First-principles data

formula, symmetry, case, functional, result
LaNi2SnSi (100) surface, I4mm, slab thickness = 8.5 Å, PBE, average nearest-neighbour interatomic distance 2.436 Å; slab thickness d between the centres of the outermost atoms 7.188 Å; shortest nearest-neighbor distance 2.242 Å
Be3Zn3S4Se2 (010) surface, Cm, slab thickness = 11.2 Å, PBE, average nearest-neighbour interatomic distance 2.159 Å; slab thickness d between the centres of the outermost atoms 9.732 Å; shortest nearest-neighbor distance 2.026 Å
AgCuSn (001) surface, I4/mmm, slab thickness = 18.9 Å, r2SCAN, average nearest-neighbour interatomic distance 2.712 Å; slab thickness d between the centres of the outermost atoms 16.36 Å; shortest nearest-neighbor distance 2.675 Å
Bi2Sb2STeSe4, Pm, "two-dimensional structure, 1-layer slab", PBE+D3(BJ), average nearest-neighbour interatomic distance 2.827 Å; separation of the outermost nuclei along the surface normal 7.198 Å; cell parameter a 4.077 Å; b 7.074 Å
nickel (Ni), Fm-3m, "(001) face, slab thickness = 7.0 Å", PBE, average nearest-neighbour interatomic distance 2.444 Å; slab thickness d between the centres of the outermost atoms 5.178 Å; shortest nearest-neighbor distance 2.444 Å
HfZrCN (11-20) surface, R3m, slab thickness = 9.7 Å, PBEsol, average nearest-neighbour interatomic distance 2.194 Å; slab thickness d between the centres of the outermost atoms 8.075 Å; shortest nearest-neighbor distance 2.122 Å
Al5P4As (11-20) surface, R3m, slab thickness = 3.9 Å, PBE, average nearest-neighbour interatomic distance 2.317 Å; slab thickness d between the centres of the outermost atoms 2.642 Å; shortest nearest-neighbor distance 2.301 Å
IrCuAl4 (100) surface, I422, slab thickness = 6.1 Å, PBE, average nearest-neighbour interatomic distance 2.474 Å; slab thickness d between the centres of the outermost atoms 5.069 Å; shortest nearest-neighbor distance 2.448 Å
GaAlSe3 (010) surface, Cm, slab thickness = 3.8 Å, PBEsol, average nearest-neighbour interatomic distance 2.362 Å; slab thickness d between the centres of the outermost atoms 3.700 Å; shortest nearest-neighbor distance 2.323 Å
In5P2As3 (11-20) surface, R3m, slab thickness = 4.3 Å, PBE, average nearest-neighbour interatomic distance 2.564 Å; slab thickness d between the centres of the outermost atoms 2.832 Å; shortest nearest-neighbor distance 2.513 Å
TaIrSi (010) surface, Pnma, slab thickness = 5.7 Å, PBEsol, average nearest-neighbour interatomic distance 2.433 Å; slab thickness d between the centres of the outermost atoms 4.111 Å; shortest nearest-neighbor distance 2.277 Å
copper silver sulfide (AgCuS), Cmcm, "(010) face, slab thickness = 10.3 Å", PBE, average nearest-neighbour interatomic distance 2.288 Å; slab thickness d between the centres of the outermost atoms 9.356 Å; shortest nearest-neighbor distance 2.142 Å